First-principles data

Formula  Space group  Method  Mean interband ε2 from 800 to 2500 nm
CaLa<sub>2</sub>N  No. 164  r²SCAN+rVV10  32
CaY<sub>4</sub>Sb<sub>5</sub>  No. 71  r²SCAN+rVV10  14
NbCuZn<sub>11</sub>  No. 12  DFT-r2SCAN  38
TiNiPtGa  No. 119  DFT-r2SCAN  35
Y<sub>2</sub>Rh<sub>3</sub>Ir<sub>2</sub>B<sub>4</sub>  No. 69  DFT-r2SCAN  26
Y6AuP2Se3  C2/m  DFT-r2SCAN  23
HgAs<sub>2</sub>  No. 12  r²SCAN+rVV10  14
Ca<sub>3</sub>Pd<sub>2</sub>P<sub>4</sub>  No. 12  DFT-r2SCAN  8.0